{"formula": "CoRu", "sg": "Cmcm", "xc": "optB88-vdW", "remark": "doubtful", "mean Fermi velocity [10⁵ m/s]": 2.465}
{"formula": "InSn", "sg": "P6_3/mmc", "case": "+1% biaxial strain in the (11-20) plane", "xc": "PBE+D3(BJ)", "remark": "doubtful", "mean Fermi velocity [10⁵ m/s]": 10.81}
{"formula": "CuInAsCl", "sg": "R3m", "xc": "PBE+D3(BJ)", "remark": "doubtful", "mean Fermi velocity [10⁵ m/s]": 4.718}
{"formula": "InSbPAs", "sg": "Pmm2", "xc": "revTPSS", "remark": "doubtful", "mean Fermi velocity [10⁵ m/s]": 6.504}
{"formula": "B2 AlCo", "sg": "Pm-3m", "xc": "DFT (r2SCAN)", "remark": "doubtful", "mean Fermi velocity [10⁵ m/s]": 2.981}
{"formula": "AuTlAsCl", "sg": "P3m1", "case": "at 2 GPa", "xc": "rev-vdW-DF2", "remark": "doubtful", "mean Fermi velocity [10⁵ m/s]": 3.188}
{"formula": "Li2PdCd", "sg": "Fm-3m", "case": "on the lattice of Li2PdAg", "xc": "DFT (r2SCAN)", "remark": "doubtful", "mean Fermi velocity [10⁵ m/s]": 9.694}
{"formula": "BaHfZn2", "sg": "P4/mmm", "case": "+2% uniaxial strain along [110]", "xc": "DFT (PBEsol)", "remark": "doubtful", "mean Fermi velocity [10⁵ m/s]": 4.032, "energy relative to the unstrained cell [meV/atom]": 2.559}